optB86b-vdW on r2SCAN geometries gives dissolved Os in MoSi2 [I4/mmm] (chemical-potential range limited by precipitation of the pure elements or by vacancies forming spontaneously, without other compounds as competing phases) (remark: the same calculation in r2SCAN missed its lab check; may not be converged with the cell's size; this route is in doubt) an activation energy for Mo-vacancy-mediated diffusion at equilibrium under Mo-rich conditions, referenced to the most stable site of 9.34 eV and an equilibrium activation energy for diffusion by the Mo vacancy mechanism, relative to its most stable site (Si-rich limit) of 7.96 eV.
PBEsol on r2SCAN geometries predicts that dissolved Mn in Mo2C [Pbcn] (rich limits set by the pure elements or spontaneous vacancies, ignoring other compounds) (remark: the same calculation in r2SCAN missed its lab check; this route is in doubt) has an activation energy for Mo-vacancy-mediated diffusion at equilibrium under Mo-rich conditions, referenced to the most stable site of 5.51 eV and an equilibrium activation energy for diffusion by the Mo vacancy mechanism, relative to its most stable site (C-rich limit) of 5.21 eV.